{"compound": "tetragonal (P42/nmc) ZrO2 co-doped with 12.5 at.% In and 12.5 at.% Nb (cation basis)", "system": "fully relaxed, single Zr24In4Nb4O64 SQS", "method": "DFT-HSE06", "remark": "the same calculation in r2SCAN+rVV10 missed its lab check; the tetragonal cell is distorted, and is tetragonal only on average; functionals disagree widely", "mean static permittivity (at fixed strain)": 117.8, "lowest principal static permittivity (at fixed strain)": 18.4, "middle principal static permittivity (at fixed strain)": 60.9, "highest principal static permittivity (at fixed strain)": 274.2}
{"compound": "amorphous In-Ga-O with In:Ga = 3:1", "system": "54 In atoms, defect-free quenched configuration #3", "method": "LAK on r2SCAN geometries", "remark": "such values missed their lab check, which had only other elements; a learned potential made the glass", "mean size of the quadrupole coupling C_Q of ¹¹⁵In (over all) [MHz]": 213, "mean size of the quadrupole coupling C_Q of ¹¹⁵In (over the 20 bonded to 5 O) [MHz]": 222, "mean size of the quadrupole coupling C_Q of ¹¹⁵In (over the 33 bonded to 6 O) [MHz]": 210}
{"compound": "Cl-atom loss on electron ionization of gaseous HfCl2(OH) (products: HfCl(OH)⁺ + Cl + 2 e⁻)", "method": "B2GP-PLYP-D3(BJ)//ωB97X-D3(BJ)", "remark": "not checked against measurements", "thermochemical threshold energy at 0 K [eV]": 12.19}
{"compound": "amorphous In-Ga-Zn oxide (In:Ga:Zn = 3:1:2)", "system": "O atom (neighbours Zn at 1.98 Å (which has 4 O), In at 2.13 Å (6 O), In at 2.19 Å (6 O), In at 2.23 Å (5 O)), defect-free, quenched sample 2, 1 eV broadening, energy scale calibrated to ZnO's measured peak", "method": "r2SCAN with half a core hole", "remark": "not checked against measurements; a learned potential made the glass", "peak cross-section of the O K-edge absorption (the only peak) [Mb]": 1.17}
{"compound": "gas-phase ion-pair formation e⁻ + PdCl2(PMe3) → PdCl2⁻ + PMe3⁺ + e⁻", "method": "ωB97M-V//ωB97X-D3(BJ)", "remark": "not checked against measurements", "thermochemical threshold energy at 0 K [eV]": 6.61}
{"compound": "gaseous WCp(CO)(NO)⁺", "system": "doublet, cation of: carbonyl(cyclopentadienyl)(nitrosyl)tungsten", "method": "ωB97X-D3(BJ)", "shortest W-C distance (center to ligand) [Å]": 2.082, "longest W-C distance (center to ligand) [Å]": 2.367, "W-N distance [Å]": 1.809, "C-W-Cp angle [degrees]": 121, "C-W-N angle [degrees]": 90, "Cp-W-N angle [degrees]": 123}
{"compound": "a-Al2O3 with an OH site density of 7.2 sites/nm²", "system": "reaction C4H10O3P* + H2 → BuPO3H2 + H* at a full inhibitor layer of butylphosphonic acid (bound by BuPO3H2 + OH* → PC4H10O3* + H2O; 5.4 per nm²), lateral cell area 1.11 nm², under 10 Pa of gas", "method": "transition-state theory on HSE06-D3(BJ)//r2SCAN+rVV10", "remark": "r2SCAN+rVV10 missed its lab check on layers' densities and losses; one patch of a glass that a learned potential made; other bonds change too; the reference surface relaxed to a lower form; the slab has a lower form", "Arrhenius activation energy of desorption of the gaseous product (250 °C) [eV]": 1.01, "log10 of the rate constant of desorption of the gaseous product in s⁻¹ (250 °C)": 12.6}
{"compound": "the gas-phase dissociative electron attachment e⁻ + SeF3 → SeF2⁻ + F", "method": "r2SCAN-D4//ωB97X-D3(BJ)", "remark": "not checked against measurements", "thermochemical threshold energy at 0 K [eV]": 0.78}